DFT results

K4TeI2 (P-3m1, trigonal) was studied in hybrid DFT (HSE06), where its computed band gap equals 3.32 eV.
CaSn(BO2)(BO3) (P1, triclinic) (spin-paired calculation) was studied in DFT (r2SCAN), where its volume equals 14.4 Å^3/atom.
CuI:Li (20% CuBr, [Li] = 10^16.5 cm⁻³, growth temperature 350 °C, anion share 0.4) was studied in VASP (PBEsol with hybrid band edges), where its log10 of the free hole concentration p in cm⁻³ equals 18.20 and its common logarithm of the compensating charge per cubic centimetre equals 18.69.
HfFeSb (F-43m, cubic) was studied in DFT (r2SCAN), where its volume equals 19.1 Å^3/atom.
Within DFT (r2SCAN), CuIrO2 (R-3m, rhombohedral) is found to have a net spin moment of 0.00 μB per atom.
Within r²SCAN+rVV10, WMo3Se8 (P63/mmc) is found to have a computed band gap of 1.00 eV.
Within learned potential, on a structure that it relaxed and DFT didn't, a (110) slab of MnCu3Be4 (Im-3m, cubic) is found to have a Cl adsorption energy from a machine-learned potential (structure relaxed with the same potential) of -1.54 eV, an OH adsorption energy from relaxation with a machine-learned potential of -1.36 eV and a MLP-predicted Ead of Cl minus that of OH on the MLP-relaxed structure of -0.18 eV.
A (211) slab of Zr2Ga (I4/mcm, tetragonal) was studied in DFT (r2SCAN), where its γ_surf equals 1.79 J m⁻².